DFT results

HISS gives Mg5Au4Ge (No. 123) a N(E) within ~0.2 eV of E_F of 0.219 states/eV per atom.